Computed values

| crystal | symmetry | case | method | result |
|---|---|---|---|---|
| Cd4Zn2Se3Te3 | No. 8 | under uniaxial strain of -1.2% in the [010] direction | PBE | longest distance from Zn to its first shell of neighbours 2.682 Å; mean transverse strain 0.373 % |
| ordered Cd0.8Zn0.2Te | No. 8 | (001) in-plane biaxial strain of -1.5% | PBEsol | longest distance from Zn to its first shell of neighbours 2.650 Å; strain normal to the (001) plane 1.676 % |
| Cs2LaYZn2Te6 | C2/m | +2% uniaxial strain along [001] | PBE | longest distance from Zn to its first shell of neighbours 2.786 Å; mean transverse strain -0.343 % |
| CdZn3O4 | Cm | -1% uniaxial strain along [100] | PBE | longest distance from Zn to its first shell of neighbours 2.064 Å; mean transverse strain 0.364 % |
| ordered Mg0.5Zn0.5O | No. 8 | 6 GPa | PBEsol | longest distance from Zn to its first shell of neighbours 1.968 Å; change in volume -4.141 % |
| orthorhombic ZnGeN2 | - | (001) in-plane biaxial strain of -1.5% | PBEsol | longest distance from Zn to its first shell of neighbours 2.019 Å; strain normal to the (001) plane 0.790 % |
| ordered Mg0.25Zn0.75S | No. 25 | (001) in-plane biaxial strain of +2% | PBE | longest distance from Zn to its first shell of neighbours 2.386 Å; strain normal to the (001) plane -2.503 % |
| CdZn2Te3 | C2221 | - | r2SCAN | longest distance from Zn to its first shell of neighbours 2.668 Å |
| ZnSiO3 | No. 44 | under uniaxial strain of +2.4% in the [100] direction | PBEsol | longest distance from Zn to its first shell of neighbours 2.020 Å; mean transverse strain -0.516 % |
| CdZnSnO4 | Imma | - | PBEsol | longest distance from Zn to its first shell of neighbours 2.081 Å |
| MgZn6O7 | C2/m | +1.2% uniaxial strain along [010] | PBEsol | longest distance from Zn to its first shell of neighbours 2.155 Å; mean transverse strain -0.364 % |
| ordered Mg0.25Zn0.75Te | No. 38 | (001) in-plane biaxial strain of +1.5% | r2SCAN | longest distance from Zn to its first shell of neighbours 2.698 Å; strain normal to the (001) plane -1.778 % |
| BeZn2 | No. 38 | (100) in-plane biaxial strain of -1% | PBE | longest distance from Zn to its first shell of neighbours 2.840 Å; strain normal to the (100) plane 0.757 % |
| gamma-Zn3P2O8 | P21/c | -1% uniaxial strain along [010] | PBEsol | longest distance from Zn to its first shell of neighbours 2.202 Å; mean transverse strain 0.312 % |
| Mg2ZnO3 | No. 71 | (010) in-plane biaxial strain of -1.6% | PBEsol | longest distance from Zn to its first shell of neighbours 2.143 Å; strain normal to the (010) plane 1.338 % |
| ordered Mg0.75Cd0.125Zn0.125O | No. 12 | under uniaxial strain of +1.5% in the [100] direction | PBE | longest distance from Zn to its first shell of neighbours 2.304 Å; mean transverse strain -0.304 % |
| ZnSiN2 | No. 14 | (001) in-plane biaxial strain of -1.5% | PBE | longest distance from Zn to its first shell of neighbours 2.103 Å; strain normal to the (001) plane 0.971 % |
| MgZn5O6 | No. 8 | (001) in-plane biaxial strain of -2.4% | PBE | longest distance from Zn to its first shell of neighbours 1.999 Å; strain normal to the (001) plane 2.205 % |
| ordered Cd0.1Zn0.9 | No. 38 | (001) in-plane biaxial strain of +1.5% | r2SCAN | longest distance from Zn to its first shell of neighbours 3.050 Å; strain normal to the (001) plane -1.668 % |
| NaZnHCl2 | No. 47 | - | PBE | longest distance from Zn to its first shell of neighbours 1.726 Å |
| ordered Cd0.75Zn0.25Se | No. 6 | 4 GPa | PBEsol | longest distance from Zn to its first shell of neighbours 2.436 Å; change in volume -6.154 % |
| Cd2ZnTe3 | No. 8 | under uniaxial strain of -1% in the [001] direction | PBE | longest distance from Zn to its first shell of neighbours 2.743 Å; mean transverse strain 0.316 % |
| LaZnSn | No. 46 | - | PBEsol | longest distance from Zn to its first shell of neighbours 2.690 Å |